Calculated properties

[r2SCAN+D3(BJ)] CdClI (space group #11), +2.4% uniaxial strain along [001]: directionally averaged hole effective mass (harmonic mean) = 0.701 m_0, energy relative to the unstrained structure = 1.976 meV per atom, uniaxial normal stress (compression negative) = 0.898 GPa
[SevenNet-l3i5 (machine-learned potential)] Hg2Zn2S3Te (space group Cm): softest optical mode frequency at q = 0 (negative if unstable) = 27.74 cm-1
[rVV10] C6H4Br2O2Se (space group #7), at 2 GPa (remark: without LO-TO splitting): top zone-centre optical mode = 3080 cm-1
[PET-MAD-S 1.6 (machine-learned potential)] ZrSe2 (space group R-3m) (remark: doubtful: it includes the strain energy of another functional's geometry): formation energy from the elements = -1.6 eV per atom
[DFT-r2SCAN] Ca2MgSi2Se7 (space group #113): crystallographic density Dx = 3.606 g/cc, average distance from each atom to its closest neighbor = 2.390 Å, a-axis lattice constant = 10.11 Å, lattice parameter c = 6.429 Å, mean first-shell distance ⟨R⟩ for the Se site = 2.274 Å
[OFR2] CrIr3 (space group #221), -0.75% uniaxial strain along [111]: volume = 14 A^3/atom
[r2SCAN+rVV10] SnO (space group #31), -1% biaxial strain in the (100) plane: electron effective mass m* = 0.33 m_0
[DFT (LDA)] SrPd2AsP3 (space group #44), +0.8% biaxial strain in the (010) plane: volume = 20 A^3/atom
[DFT-PBEsol] Mg2Fe2Ge2N (space group #12): volume = 14 A^3/atom
[DFT-HSE06] Ni2AuCuIn8 (space group #89): volume = 20 A^3/atom
[vdW-DF2] LiSr2CuO4 (space group #123): softest optical mode frequency at q = 0 (negative if unstable) = 105.0 cm-1
[TM] FeRu3 (space group #139) (remark: not the ground state): electronic DOS in a window of about ±0.2 eV centered on the Fermi energy = 1.172 states/eV per atom, average vF = 3.937 10⁵ m/s, spin polarization around the Fermi energy = 14.60 %, largest on-site spin moment = 1.960 μ_B
[DFT-r2SCAN] V2Mo2O7 (space group #12): net magnetic moment μ = 0.4 μB per atom
[DFT-r2SCAN] Be3PbS4 (space group #215) (remark: doubtful: the cell is unstable against strain in DFT): elastic tensor component C11 = 98.47 GPa, elastic tensor component C12 = 58.10 GPa, elastic tensor component C44 = -27.91 GPa
[MACE-MPA-0 (machine-learned potential)] Cu4ZrSnTe6 (space group #8): bulk modulus K = 42 GPa
[OFR2] WMo (space group #227): electronic DOS in a window of about ±0.2 eV centered on the Fermi energy = 0.520 states/eV per atom
[AM05] Co4NiCu3 (space group R-3m) (remark: doubtful: it includes the strain energy of another functional's geometry): formation energy from the elements = 0.1 eV per atom
[HSE06+D3] C4H4Cl2 (space group #2): computed bandgap energy = 3.7 eV
[DFT-HSE06] Li2BaCrO4 (space group #121), spins 90° spiral: largest on-site spin moment = 1.866 μ_B, E − E(FM start) = 0.678 meV per Cr atom
[DFT-r2SCAN] Ni6CoSi7 (space group #123) (remark: without LO-TO splitting): top zone-centre optical mode = 385 cm-1
[DFT-HSE06] V3Ag2 (space group #139): electronic DOS in a window of about ±0.2 eV centered on the Fermi energy = 0.446 states/eV per atom
[DFT-r2SCAN] LuHOSe (space group #11): θD from the mean sound velocity = 293.2 K
[DFT-PBEsol] LaNiAs2 (space group #129), -1% biaxial strain in the (001) plane: computed bandgap energy = 0.0 eV
[MACE-MPA-0 (machine-learned potential)] Zr3N (space group #182): volume = 18 A^3/atom